Calculated properties

- Ta3Co2Au3 [P2/m]: r²SCAN E_form 0.0 eV/atom
- Co6NbTe3 [P63/m]: r²SCAN maximum local magnetic moment 1.84 μ_B, saturation magnetisation μ_0M_s 0.20 T, absolute spin polarisation at the Fermi level 10 %, energy gain of the FM state over the most stable alternative spin configuration -17 meV per magnetic atom
- TiO2 [C2/m], (110)-oriented surface: the study of adsorption in HSE06+D4 (starting from r2SCAN's structures) adsorption energy E_ads of H2O calculated using HSE06 with the D4 dispersion correction -0.84 eV, adsorption energy E_ads of NH3 calculated using HSE06 with the D4 dispersion correction -1.19 eV, E_ads(H2O) − E_ads(NH3) (HSE06+D4) 0.35 eV
- KIr4Zn2As2 [P4/mmm]: r²SCAN atomic volume 18 Å³/atom
- Ca3Ir3In [Cmcm]: r²SCAN E_form -0.5 eV/atom
- Ta2SnN [P-3m1]: r²SCAN E_form -0.5 eV/atom
- Ta7B2C6 [Immm]: r²SCAN atomic volume 11 Å³/atom
- YThSi2 [C2/c], (001)-oriented surface: r²SCAN (remark: on (001), next to Th and Y, at a higher saddle than the lowest, with the bond at 1.23 Å) ETS for N2 dissociation in r2SCAN -0.63 eV
- SnO [Pca2_1]: r2SCAN+rVV10 shear modulus 17 GPa, Young modulus 40 GPa
- TiTaN3 [C2/m]: r2SCAN+rVV10 atomic volume 12 Å³/atom
- ordered Cs0.5Li0.5CuSi2O6 [C2/m]: r2SCAN+U E_form -2.4 eV/atom
- MoReC [P6_3mc]: r²SCAN shear modulus 154 GPa, Young modulus 404 GPa